Calculated properties

Task: estimate the DFT (r2SCAN) result for ZrMo₂N₄ [Pbcm, #57].
Answer: formation energy -1.14 eV per atom

Task: estimate the DFT (r2SCAN) result for La₂Ge₂AsN₅ [P2₁2₁2₁, #19] (no spin).
Answer: formation energy -0.71 eV per atom

Task: estimate the DFT (r2SCAN) result for Ba₂CuInS₄ [P2₁/c, #14].
Answer: formation energy -1.51 eV per atom

Q: What does r²SCAN+U+rVV10 give for AuCr₂SbO₄ [P3, #143]?
A: The formation energy is -1.76 eV per atom.

Q: What does r²SCAN+rVV10 give for YAlAs₂ [I4/mcm, #140]?
A: The formation energy is -0.98 eV per atom.

Task: estimate the DFT (r2SCAN) result for Ca₂CoO₄ [Pnma, #62].
Answer: formation energy -2.31 eV per atom

Task: estimate the DFT (r2SCAN) result for ScSi [Cmcm, #63].
Answer: formation energy -0.73 eV per atom

Task: estimate the r²SCAN+rVV10 result for CuZrSbO₅ [P2₁/c, #14].
Answer: formation energy -2.14 eV per atom

Q: What does DFT (r2SCAN) give for CaMn₄C₄ [I4/m, #87]?
A: The formation energy is -0.01 eV per atom.

Q: What does DFT (r2SCAN) give for WSe₂ [C2/m, #12] (no spin)?
A: The formation energy is -0.52 eV per atom.
Measurements on WSe2 (P63/mmc) find a formation enthalpy of -185.5 kJ/mol, or -0.6409 eV/atom (powder, 298.15 K, fluorine combustion calorimetry).

Q: What does DFT (r2SCAN) give for MnFeAl₂ [Pmmm, #47]?
A: The formation energy is -0.26 eV per atom.

Task: estimate the DFT (r2SCAN) result for Fe2TiSi [Pnma].
Answer: formation energy -0.30 eV per atom

Q: What does r²SCAN+U+rVV10 give for CrSnF₇ [C222₁, #20]?
A: The formation energy is -2.79 eV per atom.

Q: What does r²SCAN+rVV10 give for Y₄As₂Se₃ [Immm, #71]?
A: The formation energy is -2.02 eV per atom.

Task: estimate the r²SCAN+rVV10 result for CuMg3SbF5 [P4/nbm].
Answer: formation energy -2.72 eV per atom

Q: What does DFT (r2SCAN) give for TiMnSn₄ [P6₂22, #180]?
A: The formation energy is -0.11 eV per atom.

Task: estimate the DFT (r2SCAN) result for Mn₄AlSnGe [C2/m, #12].
Answer: formation energy -0.14 eV per atom

Q: What does r²SCAN+rVV10 give for Tl₄Os₃TaO₁₂ [C2, #5]?
A: The formation energy is -1.43 eV per atom.

Task: estimate the DFT (r2SCAN) result for ZrTi₂N₄ [C2/m, #12].
Answer: formation energy -1.69 eV per atom

Task: estimate the DFT (r2SCAN) result for W₄Ge₃ [P6₃/mmc, #194].
Answer: formation energy 0.34 eV per atom

Task: estimate the DFT (r2SCAN) result for Ba₃CaGeN₄ [P-1, #2].
Answer: formation energy -0.72 eV per atom

Task: estimate the r²SCAN+U result for MgTiB2O6 [C2/c].
Answer: formation energy -2.90 eV per atom

Q: What does r²SCAN+rVV10 give for ordered Hg₀.₄Zn₀.₆O [Pc, #7]?
A: The formation energy is -1.16 eV per atom.

Q: What does DFT (r2SCAN) give for Sr₂ZrSe₄ [Cm, #8]?
A: The formation energy is -1.97 eV per atom.

Task: estimate the DFT (r2SCAN) result for K₄LiSn₂N₃ [P2₁2₁2₁, #19].
Answer: formation energy -0.26 eV per atom

Q: What does DFT (r2SCAN) give for ZrGe₇ [Pmma, #51]?
A: The formation energy is 0.18 eV per atom.

Q: What does r²SCAN+U give for CrTiO₄ [Pna2₁, #33]?
A: The formation energy is -2.63 eV per atom.

Q: What does DFT (r2SCAN) give for orthorhombic Cr₃C₂ (no spin)?
A: The formation energy is 0.03 eV per atom.
In experiments on Cr3C2 (orthorhombic, Pnma), the formation enthalpy is -88.8 kJ/mol (298 K).

Task: estimate the DFT (r2SCAN) result for Ba₂LaAg₂ [R-3, #148].
Answer: formation energy -0.17 eV per atom

Task: estimate the r²SCAN+rVV10 result for TlBaF5 [P212121].
Answer: formation energy -3.03 eV per atom

Task: estimate the DFT (r2SCAN) result for Ba₃RuO₅ [Immm, #71].
Answer: formation energy -2.38 eV per atom

Q: What does DFT (r2SCAN) give for Ti₇Mn₈Ga [P4mm, #99]?
A: The formation energy is -0.17 eV per atom.